crystal; space group; case; theory; remark; ΔH_sol (elemental solute reference) [eV]
tetragonal TaW7; P4/mmm, no. 123; isolated Si impurity; DFT (r2SCAN); "it replaces W; with a chemical potential of 0.0 eV for the replaced atom"; 0.47
monoclinic NiPtSi2; P21/m, no. 11; dilute boron substitutional on silicon (B_Si); DFT (r2SCAN); with a chemical potential of -0.37 eV for the replaced atom; 1.09
Fe2Si; P-3m1; dilute In solute; DFT (r2SCAN); "it replaces Si; with a chemical potential of -0.39 eV for the replaced atom"; 2.61
orthorhombic NiSi; Pmmn, no. 59; isolated Sb impurity; DFT (r2SCAN); "it replaces Si; with a chemical potential of -0.16 eV for the replaced atom"; 2.21
tetragonal CuPdSi2Zr; I-4m2, no. 119; isolated As impurity; DFT (r2SCAN); "it replaces Si; with a chemical potential of -0.35 eV for the replaced atom"; 0.28
trigonal CHf6O; P-31c, no. 163; isolated Zn impurity; DFT (r2SCAN); "it replaces Hf; with a chemical potential of -0.06 eV for the replaced atom"; 1.63
NbO; Pm-3m; dilute Cu solute; DFT (r2SCAN); "it replaces Nb; with a chemical potential of -0.38 eV for the replaced atom"; 1.99
orthorhombic Ir2Si; Pnma, no. 62; isolated As impurity; DFT (r2SCAN); "it replaces Si; with a chemical potential of -1.7 eV for the replaced atom"; 0.33
fluorite-type CoSi2; Fm-3m; dilute Nb solute; DFT (r2SCAN); "it replaces Si; with a chemical potential of -0.25 eV for the replaced atom"; 0.33
rhombohedral Bi3Se4; R-3m, no. 166; isolated As impurity; r2SCAN+rVV10; "it replaces Se; with a chemical potential of -0.73 eV for the replaced atom"; -0.46
Heusler Co2FeGe; Fm-3m, no. 225; isolated Ba impurity; DFT (r2SCAN); "it replaces Fe; with a chemical potential of -0.61 eV for the replaced atom"; 5.29
Heusler Co2MnSi; Fm-3m, no. 225; isolated Ba impurity; DFT (r2SCAN); "it replaces Mn; with a chemical potential of -1.0 eV for the replaced atom"; 6.69
cubic CuPt7; Fm-3m, no. 225; isolated Sn impurity; DFT (r2SCAN); "it replaces Cu; with a chemical potential of -0.66 eV for the replaced atom"; -1.40
tetragonal AsCoO3ScSr2; P4/nmm, no. 129; isolated La impurity; DFT (r2SCAN); "it replaces Sr; with a chemical potential of -2.55 eV for the replaced atom"; -3.54
orthorhombic Fe6Ga6Mn; Immm, no. 71; isolated Pt impurity; DFT (r2SCAN); "it replaces Fe; with a chemical potential of -0.17 eV for the replaced atom"; -0.68
C49 Si2Ti; Cmcm, no. 63; isolated Al impurity; DFT (r2SCAN); "it replaces Si; with a chemical potential of -0.05 eV for the replaced atom"; -0.17